Sr-Zr co-doped h-BN-like AlN (4.17% Sr, 4.17% Zr of cation sites), constrained to be planar, σ = 0, single SQS configuration, Al44Sr2Zr2N48; r²SCAN+rVV10; effective number of nearest neighbors of N: 4.4; mean bond length at N sites: 1.959 Å
Li-Ta co-doped h-BN-like AlN (12.5% Li, 12.5% Ta of cation sites), constrained to be planar, σ = 0, single SQS configuration, Al36Li6Ta6N48; r²SCAN+rVV10; effective number of nearest neighbors of N: 4.3; mean bond length at N sites: 1.958 Å
Ca-Zr co-doped h-BN-like AlN (8.33% Ca, 8.33% Zr of cation sites), constrained to be planar, pinned to the wurtzite polymorph's (0001) surface mesh, biaxial in-plane strain of -1%, cation disorder from a single Al40Ca4Zr4N48 SQS; r²SCAN+rVV10; effective number of nearest neighbors of N: 3.2; mean bond length at N sites: 1.837 Å
Mg-Zr co-doped h-BN-like GaN (8.33% Mg, 8.33% Zr of cation sites), constrained to be planar, pinned to the wurtzite polymorph's (0001) surface mesh, biaxial in-plane strain of +2%, cation disorder from a single Ga40Mg4Zr4N48 SQS; r²SCAN+rVV10; effective number of nearest neighbors of N: 3.4; mean bond length at N sites: 1.925 Å
Zn-Zr co-doped h-BN-like AlN (8.33% Zn, 8.33% Zr of cation sites), constrained to be planar, pinned to the wurtzite polymorph's (0001) surface mesh, biaxial in-plane strain of 0%, cation disorder from a single Al40Zn4Zr4N48 SQS; r²SCAN+rVV10; effective number of nearest neighbors of N: 3.5; mean bond length at N sites: 1.849 Å
zinc blende AlN with Sr on 4.17% of the cation sites and Ti on 4.17% of the cation sites, stress-free, one quasi-random Al44Sr2Ti2N48 cell; r²SCAN+rVV10; effective number of nearest neighbors of N: 3.8; mean bond length at N sites: 1.900 Å
Mg-Si co-doped h-BN-like GaN (8.33% Mg, 8.33% Si of cation sites), constrained to be planar, pinned to the wurtzite polymorph's (0001) surface mesh, biaxial in-plane strain of 0%, cation disorder from a single Ga40Mg4Si4N48 SQS; r²SCAN+rVV10; effective number of nearest neighbors of N: 3.2; mean bond length at N sites: 1.845 Å